DFT results

zinc-blende AlP, Br(P) center, 6.25% Br doping
functional: DFT-LDA
remark: doubtful
net spin moment of the cell: 0.126 μB
largest spin moment on one atom: 0.004 μB

Ga₂Te₃ (#109), Ti(Ga) center, on 1 of 12 sublattice sites
functional: DFT (PBEsol)
net spin moment of the cell: 1 μB
largest spin moment on one atom: 0.758 μB

wurtzite ZnSe (P63mc), Cr substituting for Zn, 1 in 18
functional: r2SCAN meta-GGA
net spin moment of the cell: 4 μB
largest spin moment on one atom: 3.627 μB

Cd₆STe₅ (#156), Ag(Cd) center (site 4 of 6), on 1 of 18 sublattice sites
functional: BEEF-vdW
remark: doubtful: the moment doesn't fit the electron count, so bands are partly filled on this k-mesh
net spin moment of the cell: 0.527 μB
largest spin moment on one atom: 0.054 μB